{"compound": "a-As2Se3", "system": "reaction As-Se + H2 → As-H + H-Se of one molecule with one As-Se bond, in the activated complex for reaction at As in 3-fold Se coordination, cleaving a typical 2.45 Å bond to Se that links 2 As at an angle of 85°", "method": "r2SCAN+rVV10", "remark": "a learned potential made the glass", "imaginary normal-mode frequency with the remainder of the glass matrix immobilized [cm^-1]": 377, "internuclear distance r between the attacked arsenic and the leaving selenium [angstrom]": 3.43, "distance between the attacked As and the attacking H of the molecule [angstrom]": 1.94, "attacking hydrogen–transferred hydrogen separation [angstrom]": 0.89, "r(leaving Se···transferred H) [angstrom]": 1.91}